Computed values

* hexagonal gallium nitride, pair made of a fluorine interstitial defect and a manganese-for-gallium substitution (F_i–Mn_Ga), charge +2, spin 1/2, about Cs symmetry, nucleus: Ga with 4 N at 1.93 to 2.04 Å, 3.24 Å from the atom with the most spin, mean of 2 alike: PBEsol on HSE06 geometries (remark: may be spin-contaminated) ⁶⁹Ga quadrupole coupling constant 26.0 MHz, net unpaired spin inside the atomic Voronoi polyhedron 0.006 electrons